[r2SCAN on HSE06 geometries] tetragonal HfSiO4 (hafnium silicate) (space group I41/amd), Vac_{Si} center, charge -3, spin 1/2, about Cs symmetry, nucleus: Hf with 8 O at 1.91 to 2.35 Å, 4.5 Å from the atom with the most spin (remark: this charge is never the stable one): local spin population from Voronoi analysis = 0.002 electrons
[HSE06] β-silicon nitride (space group P63/m), Vac_{N}-Vac_{Si} associate, charge 0, spin 1/2, on the N site with 3 Si at a mean 1.73 Å, about Cs symmetry, nucleus: Si with 4 N at 1.71 to 1.75 Å, 1.71 Å from the atom with the most spin, mean of 2 alike: local spin population from Voronoi analysis = 0.004 electrons, s-projected spin magnetization within the atom's PAW sphere = -0.003 electrons, p-orbital spin population in the atom's PAW sphere = -0.006 electrons, integrated d spin density inside the atomic PAW sphere = 0.008 electrons